{"compound": "InGaZnO4 in the amorphous state", "system": "O atom (bonded to 1 Ga and 2 Zn; 3.72 Å from the defect) at interstitial H (charge -1; as a hydroxyl; nearest metals Zn at 2.4 Å, Ga at 2.5 Å, Ga at 2.7 Å, Zn at 2.9 Å and Zn at 2.9 Å)", "method": "r2SCAN", "remark": "such values missed their lab check; a learned potential made the glass; it may ionize in a larger cell; metals trap two of the electrons, and in HSE06 such forms are almost never as stable as charge +1", "¹⁷O quadrupolar coupling constant C_Q [MHz]": 4.94, "quadrupolar asymmetry parameter ηQ": 0.38}
{"compound": "amorphous In-Zn oxide (In:Zn = 1:3)", "system": "O atom (bonded to 1 In and 3 Zn; 3.78 Å from the defect) at an O vacancy (charge 0; the missing O was bonded to 3 In and 1 Zn; nearest metals In at 2.0 Å, In at 2.0 Å, In at 2.7 Å, Zn at 2.7 Å and Zn at 2.9 Å)", "method": "r2SCAN", "remark": "such values missed their lab check; a learned potential made the glass; it may ionize in a larger cell", "¹⁷O quadrupolar coupling constant C_Q [MHz]": 2.92, "quadrupolar asymmetry parameter ηQ": 0.43}
{"compound": "amorphous In-Ga-Zn oxide (In:Ga:Zn = 1:2:1)", "system": "O atom (bonded to 1 In, 1 Ga and 1 Zn; 3.70 Å from the defect) at an O vacancy (charge 0; the missing O was bonded to 3 In; nearest metals In at 1.8 Å, In at 2.0 Å, In at 2.6 Å, Ga at 3.4 Å and Ga at 4.0 Å)", "method": "r2SCAN", "remark": "such values missed their lab check; a learned potential made the glass; includes a lasting rearrangement of the glass", "¹⁷O quadrupolar coupling constant C_Q [MHz]": 4.90, "quadrupolar asymmetry parameter ηQ": 0.43}
{"compound": "amorphous In-Ga-Zn oxide (In:Ga:Zn = 1:1:2)", "system": "O atom (bonded to 1 Ga and 2 Zn; 2.71 Å from the defect) at an O vacancy holding one H (charge +1; as H on metal; the missing O was bonded to 1 In, 1 Ga and 2 Zn; nearest metals Zn at 1.9 Å, Ga at 1.9 Å, In at 2.2 Å, Zn at 2.4 Å and In at 3.4 Å)", "method": "LAK on r2SCAN geometries", "remark": "such values missed their lab check; a learned potential made the glass", "¹⁷O quadrupolar coupling constant C_Q [MHz]": 3.49}
{"compound": "amorphous Ga-Zn oxide (Ga:Zn = 1:5)", "system": "O atom (bonded to 4 Zn; 2.89 Å from the defect) at interstitial H (charge -1; as H on metal; nearest metals Zn at 1.6 Å, Zn at 2.7 Å, Zn at 2.8 Å, Zn at 3.0 Å and Zn at 3.2 Å)", "method": "LAK on r2SCAN geometries", "remark": "such values missed their lab check; a learned potential made the glass; usually not the lowest form at this charge; includes a lasting rearrangement of the glass", "¹⁷O quadrupolar coupling constant C_Q [MHz]": 2.66}
{"compound": "amorphous In-Ga oxide (In:Ga = 1:5)", "system": "O atom (bonded to 1 In and 2 Ga; 3.82 Å from the defect) at an O vacancy (charge 0; the missing O was bonded to 2 In and 2 Ga; nearest metals In at 2.0 Å, In at 2.0 Å, Ga at 2.1 Å, Ga at 2.5 Å and Ga at 3.1 Å)", "method": "r2SCAN", "remark": "such values missed their lab check; a learned potential made the glass", "¹⁷O quadrupolar coupling constant C_Q [MHz]": 5.41, "quadrupolar asymmetry parameter ηQ": 0.72}
{"compound": "a-InGaZnO (In:Ga:Zn = 4:2:3)", "system": "O atom (bonded to 1 Ga and 3 Zn; 3.21 Å from the defect) at interstitial H (charge -1; as H on metal; nearest metals In at 1.9 Å, Ga at 2.0 Å, Ga at 2.1 Å, Ga at 2.8 Å and Zn at 3.4 Å)", "method": "HSE06 on r2SCAN geometries", "remark": "such values missed their lab check; a learned potential made the glass; usually not the lowest form at this charge", "¹⁷O quadrupolar coupling constant C_Q [MHz]": 2.39}
{"compound": "amorphous In-Ga-Zn oxide (In:Ga:Zn = 2:1:1)", "system": "O atom (bonded to 2 In, 1 Ga and 1 Zn; to 3 In and 1 Ga without the defect; 2.82 Å from the defect) at an O vacancy holding one H (charge +1; as H on metal; the missing O was bonded to 1 In, 1 Ga and 1 Zn; nearest metals Zn at 1.7 Å, In at 2.1 Å, Ga at 2.5 Å, Ga at 3.0 Å and Zn at 3.6 Å)", "method": "LAK on r2SCAN geometries", "remark": "such values missed their lab check; a learned potential made the glass; includes a lasting rearrangement of the glass", "¹⁷O quadrupolar coupling constant C_Q [MHz]": -2.06}
{"compound": "amorphous In-Ga oxide (In:Ga = 1:1)", "system": "O atom (bonded to 2 In and 1 Ga at 1.81 to 2.14 Å), defect-free, quenched sample 2", "method": "r2SCAN", "remark": "such values missed their lab check; a learned potential made the glass", "¹⁷O quadrupolar coupling constant C_Q [MHz]": 5.23, "quadrupolar asymmetry parameter ηQ": 0.40}
{"compound": "amorphous Ga-Zn oxide (Ga:Zn = 1:1)", "system": "O atom (bonded to 2 Ga and 1 Zn; 2.94 Å from the defect) at interstitial H (charge -1; as H on metal; nearest metals Zn at 1.7 Å, Zn at 1.9 Å, Ga at 2.4 Å, Ga at 3.2 Å and Zn at 3.3 Å)", "method": "HSE06 on r2SCAN geometries", "remark": "such values missed their lab check; a learned potential made the glass; usually not the lowest form at this charge", "¹⁷O quadrupolar coupling constant C_Q [MHz]": 4.99}
{"compound": "a-InGaZnO (In:Ga:Zn = 5:1:6)", "system": "O atom (bonded to 2 In and 1 Zn at 1.92 to 2.10 Å), pristine structure from quench run 2", "method": "HSE06 on r2SCAN geometries", "remark": "such values missed their lab check; a learned potential made the glass; the sign means little, as η is near 1", "¹⁷O quadrupolar coupling constant C_Q [MHz]": 4.30}
{"compound": "a-InGaZnO (In:Ga:Zn = 3:1:2)", "system": "O atom (bonded to 3 In and 1 Ga; to 2 In and 2 Ga without the defect; 3.56 Å from the defect) at interstitial H (charge -1; as H on metal; nearest metals Zn at 1.7 Å, Zn at 1.7 Å, In at 3.0 Å, In at 3.2 Å and Ga at 3.3 Å)", "method": "r2SCAN", "remark": "such values missed their lab check; a learned potential made the glass; the structure isn't a minimum in HSE06; usually not the lowest form at this charge; includes a lasting rearrangement of the glass", "¹⁷O quadrupolar coupling constant C_Q [MHz]": 3.04, "quadrupolar asymmetry parameter ηQ": 0.50}